Computed values

crystal  symmetry  theory  result
RbFeF4  Pbcn, orthorhombic  r2SCAN+U  mass density 3.91 g/cm3
Ni4BeAlSi4  P-3m1  r2SCAN meta-GGA  mass density 5.36 g/cm3; energy relative to the most stable decomposition products 56 meV atom⁻¹; atomization energy per atom 4.90 eV per atom; N(E_F) 0.22 per eV per atom